First-principles data

HfSnSi2O8 (Immm) by RPBE -> formation energy -2.26 eV per atom
tetragonal FeZnTe2 (P-4m2, #115) by rev-vdW-DF2 -> formation energy -0.02 eV per atom
monoclinic ZrMoSe2Te2 (Pm, #6) by PBE (remark: doubtful: it includes the strain energy of another functional's geometry) -> formation energy -0.61 eV per atom
Pd3CoSe2Te2 (P3m1) by PBEsol (remark: doubtful: it includes the strain energy of another functional's geometry) -> formation energy -0.22 eV per atom